First-principles data

amorphous SiO2 with 4.1×10¹⁴ OH/cm², MoCl5 adsorbed on a full inhibitor layer of butylphosphonic acid (bound by BuPO3H2 + OH* → PC4H10O3* + H2O; 3.4 per nm²), less one molecule per cell,, 1.45 nm² surface unit cell, gas-phase pressure of 10 Pa by transition-state theory on r2SCAN+rVV10 (remark: not checked against measurements; one patch of a glass that a learned potential made; the slab has a lower form; with estimated vibrations) -> log10 of the equilibrium fractional coverage by the intact molecule at 400 °C, ignoring reactions -1.5